Computed values

Within rev-vdW-DF2, substitutional Br at a site 2.1 Å below the Ru(0001) surface is found to have a height of Br above the clean surface's top atoms of -2.24 Å, a displacement of Br from the lattice site of 0.19 Å, a distance from Br to the nearest Ru of 2.55 Å, a Bader charge of Br of -0.17 e and a largest displacement of a host atom of 0.08 Å. Within rev-vdW-DF2, Br substituting for one Nb atom in the first layer of the Nb(110) surface (Br relaxes off the site) (remark: metastable, as the impurity lies lower away from the site) is found to have a height of Br above the clean surface's top atoms of 1.62 Å, a displacement of Br from the lattice site of 2.01 Å, a distance from Br to the nearest Nb of 2.67 Å, a Bader charge of Br of -0.65 e and a largest displacement of a host atom of 0.15 Å.